First-principles data

Task: estimate the r²SCAN result for Ba1 Na2 O7 Pa2 (space group #139).
Answer: ab-plane effective electron mass 8.9 m₀

Q: What does r²SCAN+rVV10 give for CH3EuO7S (space group P41)?
A: The in-plane (ab) hole effective mass is 42 m₀ and the hole effective mass along [001] is 24 m₀.

Q: What does r²SCAN give for Ca2Ni3CuSi4 (space group P-4m2)?
A: The imaginary part of the interband dielectric function at 3 eV is 7.3 and the imaginary part of the interband dielectric function at 5 eV is 7.5.

Task: estimate the r²SCAN result for Dy1 In1 Pd1 (space group #189).
Answer: unscreened Drude plasma frequency ħω_p 3.81 eV, minimum unscreened ħω_p over polarizations 3.00 eV, solar absorptivity of the opaque material 45 %, light transmittance τ$_{v}$ of a 10 nm layer 27 % and average interband dielectric loss factor ε″ over the 800–2500 nm band 27

Q: What does r²SCAN give for Cu1 Mn1 Pt1 S4 (space group #74)?
A: The main component V$_{zz}$ of the EFG tensor at Cu is -2.01 ×10²¹ V/m², the copper electric field gradient (EFG) asymmetry parameter is 0.39, the magnitude of C$_{Q}$(Cu) is 10.7 MHz, the max. NQR freq. (Cu) is 5.47 MHz, the main component V$_{zz}$ of the EFG tensor at Mn is -1.33 ×10²¹ V/m² and the manganese electric field gradient (EFG) asymmetry parameter is 0.63.

Task: estimate the r²SCAN result for F8 Pa1 Rb3 (space group #139).
Answer: formation energy -3.6 eV atom⁻¹

Q: What does r²SCAN give for Bi1 Ga1 Sr4 (space group #15)?
A: The Sr 4d contribution to N(E$_{F}$) in states per eV per Sr atom is 0.17, the Ga 4s contribution to N(E$_{F}$) in states per eV per Ga atom is 0.024, the Ga 4p contribution to N(E$_{F}$) in states per eV per Ga atom is 0.30, the Bi 6s contribution to N(E$_{F}$) in states per eV per Bi atom is 0.012 and the Bi 6p contribution to N(E$_{F}$) in states per eV per Bi atom is 0.046.

Task: estimate the r²SCAN result for Mo1 Nb1 Ti2 (space group #216).
Answer: formation energy 0.0 eV atom⁻¹

Q: What does r²SCAN give for La2 O4 Sr1 (space group #62)?
A: The average partial charge on strontium by Bader partitioning is 1.58 e, the average partial charge on lanthanum by Bader partitioning is 2.06 e and the average partial charge on oxygen by Bader partitioning is -1.42 e.

Q: What does r²SCAN give for half-Heusler NiZnSb?
A: The bulk modulus B is 112 GPa.

Task: estimate the r²SCAN result for CdP2O6 (space group P212121).
Answer: mean atoms-in-molecules (AIM) basin volume for Cd 15.3 Å³, mean atoms-in-molecules (AIM) basin volume for P 2.9 Å³ and mean atoms-in-molecules (AIM) basin volume for O 16.0 Å³

Task: estimate the r²SCAN result for L11 NiCu.
Answer: formation energy 0.0 eV atom⁻¹

Task: estimate the HSE result for Li2RuCdH6 (space group Cm).
Answer: calculated minimum direct band gap 4.29 eV and calculated E$_{g}$ (with SOC) 3.78 eV

Q: What does r²SCAN give for ordered Hf$_{0.5}$Ti$_{0.5}$Rh (space group #123)?
A: The formation energy is -0.8 eV atom⁻¹.

Task: estimate the r²SCAN result for Ag1 Zn8 (space group #139).
Answer: Ag 4d contribution to N(E$_{F}$) in states per eV per Ag atom 0.061 and Zn 3d contribution to N(E$_{F}$) in states per eV per Zn atom 0.010

Q: What does r²SCAN give for Sc5Ni4Ge6 (space group Immm)?
A: The imaginary part of the interband dielectric function at 3 eV is 15 and the imaginary part of the interband dielectric function at 5 eV is 9.8.